Simulation summary

Formula  Case  Functional  Remark  Result
bare Si(100), with buckled dimers (p(2×2))  band of the rock of CH3 bonded to Si (mixed with the antisymmetric Si-C stretch of CH3 bonded to Si; the 2nd highest in wavenumber of 3 such; 2 modes per cell) at the reacting site after the step SiMe3Cl → SiMe3* + Cl*, 1.2 nm² cell  DFT (PBEsol)  not checked against measurements; the product may have lower forms  I_IR per cell (E ⊥ surface) 0.4 km/mol
α-cristobalite SiO2(101) surface with 4.9 single silanol groups per nm²  band of the bend of OH bonded to Hf and Si (mixed with the bend of OH bonded to Si; motion of the slab's own bonds; 2 modes per cell) at the reacting site before the step Hf-O-H* + SiH3(NiPr2) → Hf-O-SiH3* + HNiPr2 (earlier: HfCl4 binds at O-H and loses Cl as HCl, then H2O replaces the grafted group's Cl with OH, releasing HCl (three times)), 1.6 nm² cell  DFT (PBEsol)  not checked against measurements; rough, from few k-points  integrated IR absorption intensity per cell, summed over both in-plane polarisations 430 km/mol
β-Si3N4(0001) with 6.0 NH2 and 6.0 NH per nm²  band of the C-H stretch of CH3 bonded to N (the highest in wavenumber of 3 such; 3 modes per cell) at the reacting site after the step N-H* + Hf(NMe2)4 → N-Hf(NMe2)3* + HNMe2, 1.5 nm² cell  rev-vdW-DF2  not checked against measurements; the product may have lower forms  I_IR per cell (E ⊥ surface) 14 km/mol
Ge(110) covered with hydrogen except at the reacting site  band of the rock of GeH3 bonded to Ge (2 modes per cell) at the reacting site after the step GeH4(g) → GeH3* + H* (at two bonded surface atoms (bare Ge and bare Ge)), 1.4 nm² cell  DFT (PBEsol)  not checked against measurements; the product may have lower forms  I_IR per cell (E ⊥ surface) 1.7 km/mol